## the reaction C6H6* + O* → cyclo[CCHCHCHCHCH]* + OH* on Mo(111)
harmonic transition-state theory on rev-vdW-DF2 results
remark: this method missed its lab check on barriers
log10 of the forward rate constant in s⁻¹ at 200 °C, per site at unit coverages: 0.8
log10 of the forward rate constant in s⁻¹ at 300 °C, per site at unit coverages: 2.9
log10 of the forward rate constant in s⁻¹ at 400 °C, per site at unit coverages: 4.4
log10 of the reverse reaction rate per site in s⁻¹ at unit coverages and 300 °C: 8.4